{"formula": "Cl₆GaLiPd", "sg": "P3̄1c, No. 163", "case": "Si-for-Ga substitution (Si_Ga), 1/4 substitution", "xc": "DFT-PBEsol", "substitution energy [eV]": -0.11}
{"formula": "CHfN₂Ti₂", "sg": "Imm2, No. 44", "case": "Mo-for-Ti substitution (Mo_Ti) (site 1 of 2), 1/10 substitution", "xc": "DFT-r2SCAN", "remark": "doubtful: it includes the strain energy of another functional's geometry", "substitution energy [eV]": 2.68}
{"formula": "LaAg2", "sg": "Imma", "case": "Mg substituting for Ag, 1 in 16", "xc": "DFT-PBEsol", "substitution energy [eV]": 0.19}
{"formula": "rock-salt aluminum arsenide", "case": "Se-for-As substitution (Se_As), 1/27 substitution", "xc": "vdW-DF-cx", "remark": "doubtful: it includes the strain energy of another functional's geometry", "substitution energy [eV]": -0.94}
{"formula": "HfIn₂MgO₆", "sg": "P3̄m1, No. 164", "case": "Sb-for-Mg substitution (Sb_Mg), 1/4 substitution", "xc": "DFT-r2SCAN", "substitution energy [eV]": 3.93}
{"formula": "CGeSi₂", "sg": "P1, No. 1", "case": "As-for-Ge substitution (As_Ge) (site 3 of 3), 1/6 substitution", "xc": "PET-OMat-S (machine-learned potential)", "substitution energy [eV]": -0.03}
{"formula": "Pt5S2Se8", "sg": "P-3m1", "case": "Bi substituting for Se (site 2 of 4), 1 in 32", "xc": "rev-vdW-DF2", "remark": "doubtful: it includes the strain energy of another functional's geometry", "substitution energy [eV]": 0.68}
{"formula": "HfZr2S2Se4", "sg": "P3m1", "case": "As substituting for Se (site 3 of 4), 1 in 16", "xc": "PET-MAD-S 1.6+D3(BJ) (machine-learned potential)", "substitution energy [eV]": 2.18}